Simulation summary

In_4 on clean GaN(10-10), energetically preferred flat adsorption geometry; r2SCAN+rVV10; shortest In-In distance within the cluster: 2.86 Å; shortest distance to a surface N atom: 2.26 Å; net Bader charge on the cluster: 1.40 e; net Hirshfeld spin moment on the cluster: 0.0 μB; adhesion energy against the free cluster frozen in this shape (positive if bound): 6.63 eV
SiFCH3* -> SiCH3* + F* on RhSi(011) with the MnP structure, Si-terminated, in the b < a < c setting; r2SCAN+rVV10//rev-vdW-DF2 (remark: the same calculation in rev-vdW-DF2 missed its lab check); activation barrier from the adsorbed reactant: 0.43 eV
gas-phase dissociative ionization e⁻ + GaH2(NEtMe) → GaH(NEtMe)⁺ + H + 2 e⁻; CCSD(T)//ωB97X-D3(BJ) (remark: not checked against measurements); thermochemical threshold energy at 0 K: 9.81 eV
amorphous InGaZnO4 with 6.9 OH per nm², reaction O-H* + AlMe2(OiPr) → O-AlMe(OiPr)* + CH4 (first ligand exchange), 1.16 nm² cell; RPBE//r2SCAN+rVV10 (remark: not checked against measurements; one patch of a glass that a learned potential made); reaction energy (from the separated reactants to the separated products): -2.51 eV; reaction energy (from the separated reactants to the adsorbed products, before desorption): -2.37 eV; desorption energy of the gaseous product: -0.14 eV
NO adlayer on the Mo/N-terminated β-Mo2N(001) surface, cell cross-section 1.08 nm^2; rev-vdW-DF2 (remark: the surface itself rearranges; lies above a mixture of thinner and denser layers in rev-vdW-DF2); work function (13.0 per nm²): 6.33 eV; mean Bader charge per adsorbate (13.0 per nm²): -0.55 e
clean Mo(110) vs. a-Si3N4, σ(NH2) = 4.3 nm⁻², σ(NH) = 4.3 nm⁻², initial uptake of MoO2Br2 after the inhibitor bis(dimethylamino)dimethylsilane (100 Pa; a layer with a one-molecule gap in each cell wherever it stays), precursor pressure at the surface 10 Pa; transition-state theory on rev-vdW-DF2//r2SCAN+rVV10 (no better than guessing on published processes) (remark: this method missed its lab check on sticking probabilities; first steps on ideal surfaces, not a film's selectivity; one patch of a glass that a learned potential made; the slab has a lower form; this approach missed its lab check on selectivity; uptake on Mo(110) is rough); log10 of the uptake rate on Mo(110) over that on Si3N4 (250 °C): 0.0; log10 of the uptake rate on Mo(110) over that on Si3N4 (400 °C): 0.1; log10 of the uptake rate on Mo(110) over that on Si3N4 (550 °C): 0.3
nitrogen incorporated in place of oxygen in an amorphous oxide of In, Ga and Zn in the atomic ratio 5:1:6, in place of an O atom that had three In nearest neighbors at 2.14, 2.20 and 2.21 Å; HISS (remark: a learned potential made the glass; not checked against measurements, and a related check on crystals missed; one site in one model); reaction energy of filling the O vacancy (negative if favourable) (from ½N2, charge 0 when empty and -1 when filled, Fermi level at the conduction band minimum): 1.51 eV; reaction energy of filling the O vacancy (negative if favourable) (from ½N2, charge +2 when empty and -1 when filled, Fermi level at the conduction band minimum): 1.30 eV
gas-phase formation of Hf(SiCl3)Cl3 and HCl from HfCl4 and SiHCl3 by silylation; CCSD(T)//ωB97X-D3(BJ) (remark: not checked against measurements; its basis overbinds saddles with such heavy atoms, so the barrier is probably too low); activation enthalpy at 298 K (from separated reactants, singlet path): 201.5 kJ/mol
free-standing HfO2 slab (parent phase: polar orthorhombic Pca21, orientation: (011), cation layers: 8), polar direction c, 37 Å² surface cell with 1 H⁺ attached to the negative face and 1 Cl⁻ to the positive face; r2SCAN+rVV10 (remark: the same calculation in HSE06 missed its lab check; sensitive to the arrangement of H; the k-mesh can miss a band edge); ionisation energy (from the bulk band edge, polarization's positive face): 8.90 eV; ionisation energy (from the bulk band edge, polarization's negative face): 6.18 eV
C54-TiSi2, vacancy-mediated aluminum diffusion on the titanium sublattice, path: the lowest for long-range travel within one plane; r²SCAN (remark: a rival form or path lies close; not checked against measurements); lowest principal value of the saddle's elastic dipole less the ground state's orientation average (positive if it expands the crystal): -1.5 eV; middle principal value of the saddle's elastic dipole less the ground state's orientation average (positive if it expands the crystal): 12.1 eV; highest principal value of the saddle's elastic dipole less the ground state's orientation average (positive if it expands the crystal): 15.4 eV
AlN(10-10), with one NH2 on each top Al and one H on each top N, reaction N-H* + MgCp2 → N-Mg(C5H5)* + CpH (first ligand exchange), 0.93 nm² cell; HSE06-D3(BJ)//r2SCAN+rVV10 (remark: not checked against measurements); adsorption energy before reaction (negative if bound): -1.33 eV; reaction energy (from the separated reactants to the separated products): 0.03 eV; reaction energy (from the separated reactants to the separated products, at the best site found): -0.42 eV; reaction energy (from the separated reactants to the adsorbed products, before desorption): -0.45 eV; desorption energy of the gaseous product: 0.48 eV
a-SiO2 slab with 4.1 surface OH per nm², reaction O-H* + Ru(EtCp)2 → O-Ru(EtCp)* + EtCpH (Ru(EtCp)2 = bis(ethylcyclopentadienyl)ruthenium) at a full inhibitor layer of benzotriazole (bound by benzotriazole + OH* → C6H4N3* + H2O; 2.1 per nm²), simulation cell cross-section 1.45 nm²; optB88-vdW//r2SCAN+rVV10 (remark: not checked against measurements; one patch of a glass that a learned potential made; the slab has a lower form); reaction energy (from the separated reactants to the adsorbed products): 0.13 eV
a-InGaZnO (In:Ga:Zn = 1:3:6), O atom (neighbours Ga at 1.82 Å (which has 4 O), Zn at 1.92 Å (2 O), In at 2.07 Å (5 O); 3.2 Å from the defect) at an O vacancy (charge +1; the missing O was bonded to 1 Ga and 3 Zn; nearest metals Zn at 1.7 Å, Zn at 1.7 Å, Zn at 2.5 Å, Ga at 2.8 Å and Zn at 3.1 Å); HSE06 on r2SCAN geometries (remark: a learned potential made the glass; this form is never the stable one in HSE06); net s spin on the atom (in its PAW sphere): 0.006 electrons; net p spin on the atom (in its PAW sphere): 0.036 electrons
a-InGaZnO (In:Ga:Zn = 2:1:2), H atom (neighbours In at 1.87 Å (which has 4 O), In at 1.88 Å (5 O); nearest O at 2.47 and 2.68 Å; H at 2.08 Å) at an O vacancy holding two H (charge 0; as two H on metals; the missing O was bonded to 3 In and 1 Ga; nearest metals Ga at 1.9 Å, In at 2.3 Å, In at 2.6 Å, In at 2.6 Å and Ga at 3.3 Å); LAK on r2SCAN geometries (remark: such values missed their lab check, which had only other elements; a learned potential made the glass); quadrupole coupling C_Q of ²H: 0.077 MHz; field-gradient asymmetry η: 0.04
[VOF3(H2O)]⁻ anion in water, distorted trigonal bipyramidal, doublet; B3LYP-D4/C-PCM with no outer waters; O-H bond length of the most positive H: 0.972 Å; zero-point energy: 87.5 kJ/mol; coordination number of V: 5
gas-phase reaction MoO2Br2 + Si(OH)2(OSiH3)2 → MoO(OSi(OH)(OSiH3)2)(OH)Br2, second reactant: a molecular model of a geminal silanol; surface modeled: silica; transition-state theory with Eckart tunneling on r2SCAN-D4//ωB97X-D3(BJ) (remark: not checked against measurements); log10 of the rate constant in cm³ molecule⁻¹ s⁻¹ (100 °C, high-pressure limit): -23.7; log10 of the rate constant in cm³ molecule⁻¹ s⁻¹ (200 °C, high-pressure limit): -22.4; log10 of the rate constant in cm³ molecule⁻¹ s⁻¹ (300 °C, high-pressure limit): -21.6; log10 of the rate constant in cm³ molecule⁻¹ s⁻¹ (400 °C, high-pressure limit): -20.9